DFT results

* m-ZrO2, zirconium-site osmium (Os_Zr), +3 charge state, S = 1/2, symmetry close to C1: PBEsol on HSE06 geometries total spin population on the O atoms 0.41 electrons, total spin population on the Os atoms 0.56 electrons, total spin population on the Zr atoms 0.03 electrons
* rutile TiO2 (P42/mnm), Os on Ti's site, charge -1, spin 1/2, about C2h symmetry: r²SCAN on HSE06 geometries total spin population on the O atoms 0.24 electrons, total spin population on the Os atoms 0.74 electrons, total spin population on the Ti atoms 0.01 electrons
* ZrSiO4 (I41/amd), vacancy of Si, charge 0, spin 1, about C1 symmetry: HSE06 (remark: a lower, rearranged state exists; the state is in doubt) total spin population on the O atoms 1.99 electrons, total spin population on the Si atoms 0.00 electrons, total spin population on the Zr atoms 0.01 electrons